Calculated properties

According to r2SCAN+SOC, trigonal ordered Hf0.25Zr0.75Sb0.5P0.5 (space group P3m1) (-0.5% biaxial strain in the (10-10) plane) has a density of states N(E) averaged over approximately EF ± 0.2 eV of 0.234 states/eV per atom.
At the MACE-MPA-0 (machine-learned potential) level, Ag7Ga (space group Fmmm) shows an incompressibility of 76 GPa.
At the HSE06 level, tetragonal Fe2InS2 (space group I4/mmm) (remark: doubtful: it includes the strain energy of another functional's geometry) shows an E_form of 0.24 eV atom⁻¹.
At the TASK level, triclinic LiSnCl3 (lithium tin trichloride) (space group P1) shows a theoretical electronic band gap of 4.48 eV.
At the MVS level, rhombohedral CoAgAl5 (space group R3m) shows a density of states N(E) averaged over approximately EF ± 0.2 eV of 0.372 states/eV per atom, a spin polarization near the Fermi level of -28.03 % and a highest spin magnetic moment among all atomic sites of 1.118 μ_B.
According to rev-vdW-DF2, As5SbS4Te5 (space group P3m1) has an atomic volume of 25.0 A^3/atom.
According to r2SCAN, monoclinic Cu2SnO4 (space group C2/m) (on the lattice of Cd2SnO4) has an avg. NN distance rNN of 1.938 Å and a ⟨dNN⟩ (Cu site, 4-fold coordination) of 2.027 Å.
At the r2SCAN level, hexagonal ZrAgGa (space group P63/mmc) shows a density of states N(E) averaged over approximately EF ± 0.2 eV of 0.749 states/eV per atom.
According to LDA, CoNi2Si2 (space group I4/mmm) (on the lattice of WNi2Si2) has a total magnetic moment per atom of 0.14 μ_B/atom.
At the PBEsol level, trigonal PtCoCu2Al6 (space group P3m1) shows an atomic volume of 14.7 A^3/atom.
According to HSE06, rhombohedral NiMoCl6 (space group R-3) has an E_form of -1.00 eV atom⁻¹.
At the optPBE-vdW level, tetragonal LaWO4 (space group I41/a) (remark: doubtful: it includes the strain energy of another functional's geometry) shows an E_form of -2.87 eV atom⁻¹.